Computed values

formula & symmetry & system & functional & remark & result \\
\hline
(110) Co2Ti3 surface & P4/mmm & t_film = 4.2 Å & r2SCAN meta-GGA & doubtful & mean distance to the nearest neighbour 2.399 Å; distance between the film's outermost nuclei 2.177 Å; shortest distance between two atoms 2.333 Å \\
Na2Li2IrO4 & C2/m & (001) surface, 6.0 Å film & r2SCAN meta-GGA & - & mean distance to the nearest neighbour 1.985 Å; distance between the film's outermost nuclei 4.349 Å; shortest distance between two atoms 1.825 Å \\
IrBiO4 & P21/c & (001) surface, 7.3 Å film & r2SCAN meta-GGA & - & mean distance to the nearest neighbour 1.965 Å; distance between the film's outermost nuclei 6.390 Å; shortest distance between two atoms 1.842 Å \\
(11-20) SnY2N surface & P6_3/mmc & t_film = 8.7 Å & r2SCAN meta-GGA & - & mean distance to the nearest neighbour 2.496 Å; distance between the film's outermost nuclei 7.212 Å; shortest distance between two atoms 2.232 Å \\
Co2PdNi6 & C2/m & (001) surface, 7.1 Å film & GGA-PBEsol & - & mean distance to the nearest neighbour 2.376 Å; distance between the film's outermost nuclei 6.105 Å; shortest distance between two atoms 2.326 Å \\
(010) SrLiAs surface & Pnma & t_film = 6.7 Å & HSE06 hybrid DFT & - & mean distance to the nearest neighbour 2.770 Å; distance between the film's outermost nuclei 6.385 Å; shortest distance between two atoms 2.564 Å \\
(10-10) CuPd2Sc3 surface & P-3m1 & t_film = 11.9 Å & r2SCAN meta-GGA & - & mean distance to the nearest neighbour 2.718 Å; distance between the film's outermost nuclei 10.59 Å; shortest distance between two atoms 2.606 Å \\
AgTeF6 & Fm-3m & (001) surface, 8.6 Å film & r2SCAN meta-GGA & - & mean distance to the nearest neighbour 2.013 Å; distance between the film's outermost nuclei 8.231 Å; shortest distance between two atoms 1.901 Å \\
(001) Nb2TiGe6 surface & C222 & t_film = 6.8 Å & r2SCAN meta-GGA & - & mean distance to the nearest neighbour 2.661 Å; distance between the film's outermost nuclei 4.711 Å; shortest distance between two atoms 2.586 Å \\
(100) Pd8Mg surface & I4/mmm & t_film = 16.5 Å & r2SCAN meta-GGA & - & mean distance to the nearest neighbour 2.729 Å; distance between the film's outermost nuclei 15.14 Å; shortest distance between two atoms 2.697 Å \\
(110) Pt2ZrMg3 surface & Pmc2_1 & t_film = 3.7 Å & r2SCAN meta-GGA & - & mean distance to the nearest neighbour 2.609 Å; distance between the film's outermost nuclei 2.810 Å; shortest distance between two atoms 2.556 Å \\
YS2 & C2/m & (010) surface, 8.5 Å film & HSE06 hybrid DFT & - & mean distance to the nearest neighbour 2.463 Å; distance between the film's outermost nuclei 6.806 Å; shortest distance between two atoms 2.055 Å \\
(110) GaRhVTi surface & F-43m & t_film = 6.5 Å & r2SCAN meta-GGA & - & mean distance to the nearest neighbour 2.573 Å; distance between the film's outermost nuclei 4.536 Å; shortest distance between two atoms 2.487 Å \\
(10-10) RuY3Ba surface & P6_3/mmc & t_film = 6.7 Å & r2SCAN meta-GGA & - & mean distance to the nearest neighbour 2.941 Å; distance between the film's outermost nuclei 5.341 Å; shortest distance between two atoms 2.651 Å \\
(11-20) Zn2HgSe2Te surface & P3m1 & t_film = 6.3 Å & HSE06 hybrid DFT & - & mean distance to the nearest neighbour 2.484 Å; distance between the film's outermost nuclei 4.726 Å; shortest distance between two atoms 2.393 Å \\
Ca3YHf2As6 & C2/m & (010) surface, 11.9 Å film & r2SCAN meta-GGA & - & mean distance to the nearest neighbour 2.716 Å; distance between the film's outermost nuclei 10.55 Å; shortest distance between two atoms 2.555 Å \\
MgPb3S2Se2 & R3m & (11-20) surface, 8.2 Å film & GGA-PBEsol & - & mean distance to the nearest neighbour 2.671 Å; distance between the film's outermost nuclei 6.614 Å; shortest distance between two atoms 2.458 Å \\
(110) Au3V2 surface & P4/nmm & t_film = 9.3 Å & GGA-PBEsol & not the ground state & mean distance to the nearest neighbour 2.602 Å; distance between the film's outermost nuclei 7.256 Å; shortest distance between two atoms 2.329 Å \\
Ni2ZrGe2 & P4/nmm & (100) surface, 3.8 Å film & r2SCAN meta-GGA & - & mean distance to the nearest neighbour 2.363 Å; distance between the film's outermost nuclei 2.733 Å; shortest distance between two atoms 2.271 Å \\
La2Zr3Zn2 & R3m & (11-20) surface, 7.6 Å film & r2SCAN meta-GGA & - & mean distance to the nearest neighbour 2.917 Å; distance between the film's outermost nuclei 5.738 Å; shortest distance between two atoms 2.776 Å \\
CBiO3 & R-3m & ultrathin sheet, 1-layer-thick film & HSE06+D3 & - & mean distance to the nearest neighbour 1.529 Å; height between the outermost atoms 3.098 Å; lattice constant a 5.036 Å \\
NbPtAu & Cmcm & (010) surface, 14.9 Å film & r2SCAN meta-GGA & - & mean distance to the nearest neighbour 2.802 Å; distance between the film's outermost nuclei 13.23 Å; shortest distance between two atoms 2.775 Å \\
CaGe3 & - & slab cut parallel to the (101) plane, approx. thickness 13 Å, Sn instead of the outermost Ge & GGA-PBEsol & - & mean distance to the nearest neighbour 2.733 Å; height between the outermost atoms 12.36 Å; distance from a replaced site to the nearest atom of the rest of the film 2.817 Å \\
(110) AgNiMg2 surface & P4/mmm & t_film = 10.8 Å & r2SCAN meta-GGA & - & mean distance to the nearest neighbour 2.639 Å; distance between the film's outermost nuclei 8.891 Å; shortest distance between two atoms 2.467 Å \\